formula & system & method & remark & result \\
\hline
single bismuth adatom on a bare MgO(100) surface & - & rev-vdW-DF2 & the same calculation in r2SCAN+rVV10 missed its lab check on barriers; the search for paths was incomplete; a saddle lies slightly off the traced path; the saddle is unconfirmed; assumes that the spin changes freely along the path & hopping diffusion barrier in the easiest direction 0.225 eV \\
intermediate along the gas-phase ligand metathesis WCl$_6$ + Al(N(CH$_3$)$_2$)3 → W(N(CH$_3$)$_2$)Cl$_5$ + Al(N(CH$_3$)$_2$)2Cl & 2S+1 = 1, both reactant-side and product-side bonds present & ωB97M-V//ωB97X-D3(BJ) & not checked against measurements & enthalpy at 298 K relative to the separated reactants -58.3 kJ/mol \\